We ran DFT-HSE06 on a Mn-for-Ga substitution (Mn<sub>Ga</sub>) in gallium mononitride (charge -1, spin 5/2, about C3v symmetry, nucleus: Ga with 4 N at 1.91 to 1.96 Å, 3.18 Å from the atom with the most spin, mean of 3 alike) (remark: the isotropic part lacks core polarization) and found that its Fermi contact term for ⁶⁹Ga is 8.38 MHz and its b(⁶⁹Ga) (axial hf term, A∥ = a + 2b) is 0.61 MHz.